First-principles data

Crystal  Symmetry  Theory  Remark  net magnetic moment μ [Bohr magnetons per atom]
Fe8B12O29  P-43m, no. 215  r2SCAN+U  -  0.00
Ca2P3I  C2/c  r2SCANh  -  0.00
Rb2MnGeCl6  Fm-3m, no. 225  r2SCAN meta-GGA  -  0.00
RbY2SbS5  P3, no. 143  r2SCAN+rVV10  -  0.00
Cu2MnFeS4  Pmn2_1, no. 31  r2SCAN meta-GGA  -  0.02
NaMnTiF6  P-31c, no. 163  r2SCAN meta-GGA  the magnetic order is undecided  0.00
K4LiTlO4  I222  r2SCAN meta-GGA  -  0.00
Be7Nb2MoN10  Cm  r2SCAN meta-GGA  -  0.00